Simulation summary

Task: estimate the DFT-r2SCAN result for (111) cleavage through a layer of substitutional As on Ir sites in Ir in Fm-3m, #225 (arsenic sheet concentration 3.91/nm², equivalent to 1 in every 4 primitive planar cells, neutral supercell, split at an interlayer distance of 2.22 Å).
Answer: decohesion stress at 0.25 Å opening without atomic relaxation 29.2 GPa, decohesion stress at 0.45 Å opening without atomic relaxation 33.5 GPa, decohesion stress at 0.65 Å opening without atomic relaxation 30.7 GPa, decohesion stress at 0.9 Å opening without atomic relaxation 24.4 GPa, decohesion stress at 1.4 Å opening without atomic relaxation 12.7 GPa and decohesion stress at 2.2 Å opening without atomic relaxation 3.82 GPa

Q: What does DFT-r2SCAN give for cleavage on the (100) plane of InP in F-43m (cut between atomic planes 1.48 Å apart, with P outermost on one side and In on the other)?
A: The decohesion stress at 1.05 Å opening without atomic relaxation is 22.4 GPa, the decohesion stress at 1.4 Å opening without atomic relaxation is 14.9 GPa, the decohesion stress at 1.9 Å opening without atomic relaxation is 7.34 GPa, the decohesion stress at 2.6 Å opening without atomic relaxation is 2.75 GPa and the decohesion stress at 3.6 Å opening without atomic relaxation is 0.77 GPa.